Computed values

According to MS2, WMoGeSi3 (space group P4/mmm) has a volume of 13.7 Å³ per atom. According to MS-PBEl, AlLiS2O8 (space group No. 12) (remark: doubtful: it relaxed to a cell whose proportions differ from the given one's by over 8%) has an average electron effective mass of 0.58 m_e. According to r²SCAN+SOC, Mg6S5Se (space group No. 164) has a volume of 18.1 Å³ per atom. At the PET-OMat-S (machine-learned potential) level, Cu2LaMgP2 (space group No. 164) shows a GH of 41.62 GPa, a polycrystalline Young's modulus (Hill) of 108.1 GPa, a c11 of 195.1 GPa, a c12 of 67.07 GPa, a c13 of 58.71 GPa and a c33 of 97.98 GPa. According to rSCAN, YRuPO (space group P4/nmm) has a density of states within about 0.2 eV of the Fermi energy of 0.288 states/eV per atom. According to HSE06, Co2YLa (space group No. 38) has a theoretical VBM–CBM gap of 0.00 eV. At the HSE06 level, SnCuNiRh (space group No. 216) (constrained to the RhNiCuGa lattice) shows a theoretical VBM–CBM gap of 0.00 eV. At the DD-RSH-CAM level, ZnSrOTe (space group No. 186) shows a theoretical VBM–CBM gap of 3.29 eV. At the r²SCAN level, CaLaZnCu (space group P3m1) shows a density of states within about 0.2 eV of the Fermi energy of 0.737 states/eV per atom, an intraband plasma frequency ωp (isotropic average) of 2.267 eV, a c-axis Drude plasma frequency of 2.933 eV, a bulk resistivity × MFP, directional mean of 39.38 10⁻¹⁶ Ω m², a basal-plane ρλ of 47.74 10⁻¹⁶ Ω m² and a ρλ product along [001] of 29.17 10⁻¹⁶ Ω m². According to PBEsol, Ba4PoTe3 (space group No. 221) has a hole eff. mass (directional harmonic avg.) of 0.338 m_e, a GH of 17.37 GPa, a polycrystalline Young's modulus (Hill) of 43.96 GPa, a highest zone-center phonon frequency of the computed cell of 99.81 cm^-1, a BaPo–BaTe mixing energy (Fm-3m endmembers as reference) of 3.108 meV per atom and a Poisson's ratio from the Hill-averaged bulk and shear moduli of 0.265. At the r²SCAN level, BeKSb (space group No. 187) shows an average electron effective mass of 0.45 m_e. According to r²SCAN, ZnWNb6 (space group No. 139) has a basal-plane ρe-ph at room temperature of 43.70 uOhm cm, a phonon resistivity ρph parallel to c at room temperature of 67.42 uOhm cm, an electron-phonon coupling strength λ of 1.124 and an average distance an electron travels between collisions at room temperature of 1.952 nm.